DFT results

When Ge on Te's site in rhombohedral Sb2Te3 [R-3m] (on the 6c site with 3 Sb neighbours at a mean 3.00 Å) is calculated with r²SCAN+rVV10 with HSE06 band edges + a hydrogenic model with r²SCAN's band mass (remark: an unsure finite-size correction; spin-orbit coupling matters here, and is left out; this method missed its lab check), the transition level above valence band (0/-1) is 0.00 eV, the transition level below conduction band (0/-1) is 0.43 eV, the transition level above valence band (-1/-2) is 0.00 eV and the transition level below conduction band (-1/-2) is 0.43 eV.
When the initial uptake of bis(ethylcyclopentadienyl)ruthenium after the inhibitor acetylacetone (enol) (100 Pa; a full layer wherever it stays) on bare Ru(0001) versus β-Si3N4(0001) with 6.0 OH and 6.0 NH per nm² (precursor at 10 Pa) is calculated with transition-state theory on optB88-vdW//r²SCAN+rVV10 (no better than guessing on published processes) (remark: r2SCAN+rVV10 missed its lab check on sticking probabilities; first steps on ideal surfaces, not a film's selectivity; the slab has a lower form; this approach missed its lab check on selectivity; uptake on Ru(0001) is rough), the log10 of the uptake rate on Ru(0001) over that on hydroxylated Si3N4 (150 °C) is 16.3, the log10 of the uptake rate on Ru(0001) over that on hydroxylated Si3N4 (250 °C) is 11.9 and the log10 of the uptake rate on Ru(0001) over that on hydroxylated Si3N4 (350 °C) is 8.9.
We ran PBEsol ΔSCF on HSE06 geometries on an N atom (bonded to 2 Si at 1.64 to 1.68 Å with an angle of 130°; 0.2 Å into the amorphous Si3N4 from the interface) in a stack of Si(001) with an overlayer of Si₃N₄ (remark: atoms' shifts narrowly missed their lab check; one small model of the interface) and found that its core-level N 1s binding-energy shift (relative to the mean line inside the amorphous Si3N4) is -2.07 eV, its initial-state part of the N 1s shift (relative to the mean line inside the amorphous Si3N4) is -1.28 eV and its final-state (screening) part of the N 1s shift (relative to the mean line inside the amorphous Si3N4) is -0.79 eV.
When gas-phase MnH(CO)₅ fragmenting into Mn(CO)₅ and atomic hydrogen is calculated with PBE0-D3(BJ)//ωB97X-D3(BJ) (remark: not checked against measurements), the bond dissociation energy at 0 K is 2.67 eV.
When a free-standing (110) nanofilm (thickness 1.13 nm) of molybdenum disilicide (MoSi₂) [I4/mmm] (5 layers of atoms, upper face decorated with ordered fluorine adatoms (5.6 nm⁻²), J ∥ [11̄1̄], T = 300 K, decomposed by projected weight in spheres around the atoms) is calculated with r2SCAN, the share of the ballistic conductance (on the adsorbed F) is 1.7 %, the share of the ballistic conductance (layer 1 from the top, Mo/Si) is 40.0 %, the share of the ballistic conductance (layer 2 from the top, Mo/Si) is 7.5 %, the share of the ballistic conductance (layer 3 from the top, Mo/Si) is 6.1 %, the share of the ballistic conductance (layer 4 from the top, Mo/Si) is 5.0 % and the share of the ballistic conductance (layer 5 from the top, Mo/Si) is 39.7 %.
When the gas-phase dissociation SiEtF2 → SiF2 + C2H5 is calculated with CCSD(T)//ωB97X-D3(BJ) (remark: not checked against measurements), the bond dissociation energy at 0 K is 1.60 eV.
We ran binary-encounter-Bethe (BEB) theory on Hartree-Fock orbitals with an ωB97M-V threshold on gaseous [InH3]2 (name: indium trihydride dimer) (remark: not checked against measurements) and found that its total electron-impact ionization cross section at 100 eV is 9.81 Å², its total electron-impact ionization cross section at 200 eV is 8.01 Å², its total electron-impact ionization cross section at 500 eV is 4.96 Å² and its total electron-impact ionization cross section at 1000 eV is 3.10 Å².
We ran PBEsol on r²SCAN+rVV10 geometries on an unsupported 5-cation-layer ZrO₂ (101) slab cleaved from the tetragonal P42/nmc phase (orientation referred to a 3.6 Å × 3.6 Å × 5.2 Å cell, in-plane strain εxx = εyy = -1.5%, uncovered faces) (remark: not checked against measurements) and found that its surface energy (mean of both faces, relative to the equally strained crystal) is 1.08 J/m2, its energy relative to the bulk monoclinic (P21/c) phase without strain is 382.7 meV per cation, its energy of the equally strained crystal that it was cut from relative to the bulk monoclinic (P21/c) phase without strain is 83.9 meV per cation and its magnitude of the difference between its faces' vacuum levels is 0.00 eV.
When the exchange reaction SiCl(CH₃)₃(g) + Si₂H₆(g) → SiHCl(CH₃)₂(g) + CH₃SiH₂SiH₃(g) is calculated with ωB97M-V//ωB97X-D3(BJ) (remark: not checked against measurements), the reaction enthalpy at 298 K is 14.0 kJ/mol, the Gibbs energy of reaction at 100 °C and 1 bar is 4.6 kJ/mol, the Gibbs energy of reaction at 200 °C and 1 bar is 2.3 kJ/mol, the Gibbs energy of reaction at 300 °C and 1 bar is 0.1 kJ/mol and the Gibbs energy of reaction at 400 °C and 1 bar is -2.0 kJ/mol.
When an O atom (bonded to 2 In, 1 Ga and 1 Zn; 2.59 Å from the defect) at an O vacancy holding one H (charge -1; as H on metal; the missing O was bonded to 2 In and 1 Zn; nearest metals In at 2.0 Å, Zn at 2.3 Å, In at 2.5 Å, Ga at 2.8 Å and Ga at 3.4 Å) in amorphous indium gallium zinc oxide with an atomic ratio of In:Ga:Zn = 3:2:1 is calculated with r2SCAN (remark: not checked against measurements; a learned potential made the glass; it may ionize in a larger cell; metals trap two of the electrons, and in HSE06 such forms are almost never as stable as charge +1; without the cell's charged background, about 0.2 eV higher per unit of positive charge; with the core hole its sign may differ), the initial-state O 1s binding-energy shift (relative to its element's mean in the defect-free film) is 0.01 eV and the initial-state O 1s binding-energy shift (relative to the same atom without the defect) is 0.39 eV.
When the reaction Pt(MeCp)(CH3)3(g) + SiH2Cl2(g) → PtSi(s) + cyclo[C(CH2)CHCHCHCH](g) + 3/2 C2H4(g) + 2 H2(g) + 2 HCl(g) is calculated with r²SCAN+rVV10//rev-vdW-DF2 (remark: this method missed its lab check, putting depositions too far uphill), the electronic reaction energy is 2.08 eV, the reaction free energy with each gas at 1 bar (200 °C) is -1.13 eV, the reaction free energy with each gas at 1 bar (300 °C) is -1.69 eV and the reaction free energy with each gas at 1 bar (400 °C) is -2.26 eV.
We ran RPBE ΔSCF on r²SCAN+rVV10 geometries on a Ta atom (in C8H24N4Ta; bonded to 4 N, and to 2 W of the surface) of reacted Ta(NMe2)5 (split into C8H24N4Ta (on W) and C2H6N (on W)) on adsorbate-free W(110) (surface coverage 0.88 nm⁻²) (remark: not checked against measurements; other products may be lower; less sure for a transition metal in a compound) and found that its core-level Ta 4f7/2 binding-energy shift (relative to Ta bonded to 5 N in gaseous Ta(NMe2)5, after adding the adsorbate-free surface's work function) is -1.05 eV.
We ran binary-encounter-Bethe (BEB) theory on Hartree-Fock orbitals with an ωB97M-V threshold on gaseous Se(SH) (name: (sulfanyl)selenium) (remark: not checked against measurements) and found that its total electron-impact ionization cross section at 70 eV is 8.07 Å², its total electron-impact ionization cross section at 100 eV is 7.46 Å², its total electron-impact ionization cross section at 200 eV is 5.50 Å², its total electron-impact ionization cross section at 500 eV is 3.04 Å² and its total electron-impact ionization cross section at 1000 eV is 1.80 Å².
We ran rev-vdW-DF2 on H adatom on the Rh(111) surface with an initial Cl areal density of 7.0 nm⁻² (slab area 1.01 × 10⁻¹⁴ cm² per cell) and found that its net Bader charge on the adsorbate is -0.12 e, its work function change on adsorption is 0.08 eV and its highest harmonic wavenumber of the adsorbate is 1153 cm-1.
We ran RPBE on H₂S on the bare niobium (110) surface (undissociated, 0.81 molecules/nm²) (remark: the same calculation in r2SCAN+rVV10 missed its lab check; at best metastable, as a reacted form is lower in r2SCAN+rVV10) and found that its adsorption energy (negative if bound) is -0.62 eV.
When solute Cu atoms in zirconium (Zr) [P6₃/mmc] is calculated with optB86b-vdW on r²SCAN geometries (remark: the same calculation in r2SCAN missed its lab check on differences between solutes), the equilibrium activation energy of diffusion by vacancies, from its most stable site is 2.91 eV.
When Ga on In's site in bixbyite In2O3 [Ia-3] (charge +1, spin 1/2, on the In site with 6 O at a mean 2.18 Å, about C1 symmetry, nucleus: O with 4 In at 2.12 to 2.32 Å, 2.69 Å from the atom with the most spin) is calculated with DD-PBE0 on HSE06 geometries, the isotropic ¹⁷O hyperfine coupling a is -14.6 MHz, the axial ¹⁷O hyperfine coupling b (A∥ = a + 2b) is -22.2 MHz, the quadrupole coupling eQVzz/h of ¹⁷O is -2.35 MHz and the net spin on the atom (in its Voronoi cell) is 0.128 electrons.
When an inhibitor layer of butanal (bound by butanal + H* → C4H9O*) on Si(100) (2×1) reconstructed surface with every dimer atom capped by one H (1.18 nm² of surface per supercell) is calculated with HSE06-D3(BJ)//r²SCAN+rVV10 (remark: r2SCAN+rVV10 missed its lab check on layers' densities and losses; this layer may not form), the reaction energy per added molecule (from 5.1 to 5.9 per nm²) is -1.69 eV and the reaction energy per added molecule (from 5.9 to 6.8 per nm²) is -1.36 eV.
When a wurtzite AlN(0001) film sandwiched between Nb-terminated NbN(111) electrodes under short-circuit conditions (tFE = 8 cation layers, NbN (rock salt) strained to the FE, abrupt interfaces, single domain) is calculated with TASK on r²SCAN+rVV10 geometries (remark: the same calculation in r2SCAN+rVV10 missed its lab check; an electrode reconstructed; includes any change in the interface's bonding), the change in the electron barrier on polarization switching (pointing away from the electrode minus toward it) is 0.53 eV.
When gaseous NH2OH (name: hydroxylamine) is calculated with binary-encounter-Bethe (BEB) theory on Hartree-Fock orbitals with an ωB97M-V threshold (remark: not checked against measurements), the total electron-impact ionization cross section at 100 eV is 4.45 Å², the total electron-impact ionization cross section at 200 eV is 3.77 Å², the total electron-impact ionization cross section at 500 eV is 2.33 Å² and the total electron-impact ionization cross section at 1000 eV is 1.44 Å².
When (010)-oriented β-Ga₂O₃ with a hydroxylated surface (5.8 terminal and 5.8 bridging OH/nm² before exchange) on which chlorine has displaced 5.8 OH/nm² (periodic surface cell, 1.37 nm² in area) is calculated with rev-vdW-DF2//r²SCAN+rVV10, the shift of the vacuum level from the unmodified surface (against the potential deep in the slab) is 1.29 eV.
When breaking of the Si–O bond in the SiO₂ model compound Si(OSiH₃)₂(OH)-OSiH₃ by HF combined with HCl under aqueous conditions (associative reaction path, 1 M etchant as a preformed complex, 3 added explicit waters) is calculated with ωB97M-V/SMD//B3LYP-D4 (remark: this method missed its lab check), the gas-phase electronic part of the Gibbs energy barrier at 25 °C is -23.7 kJ/mol, the continuum solvation part of the Gibbs energy barrier at 25 °C is 15.1 kJ/mol, the zero-point part of the Gibbs energy barrier at 25 °C is 11.4 kJ/mol, the thermal enthalpy part of the Gibbs energy barrier at 25 °C is -1.9 kJ/mol and the entropic (-TΔS) part of the Gibbs energy barrier at 25 °C is 61.8 kJ/mol.
We ran r²SCAN on r²SCAN+rVV10 geometries on a surface Ti atom (bonded to 8 Si, and to Cl of the adsorbate; 0.1 Å above the adsorbate-free surface's top heavy atom; one of 2 alike) beside intact adsorbed ZrCl4 on bare C54-TiSi2(001) (coverage 0.64 per nm²) (remark: the thin slab distorts; the surface is metastable, as it has a lower form; partly dissociated, with a bond stretched by over 18%) and found that its Bader charge of Ti (ground state) is 1.32 e and its Bader charge of Ti (with the core hole, counting its charge) is 0.93 e.
We ran ωB97M-V//ωB97X-D3(BJ) on the polar dissociation of an isolated TeOF₃ molecule to TeOF₂⁺ and F⁻ by electron impact (remark: not checked against measurements) and found that its thermochemical threshold energy at 0 K is 9.59 eV.